First-principles data

Within DFT-PBEsol, a neutral As interstitial (As_i) in Ga4Al3As7 (space group P1, #1) (42-atom cell, from the pure elements) is found to have an E_form of 3.1 eV. Neutral Al on the Ag site (Al_Ag) in Ni3AgAl4 (space group P4/mmm, #123) (32-atom cell, from the pure elements) was studied in DFT-PBEsol, where its E_form equals 0.6 eV.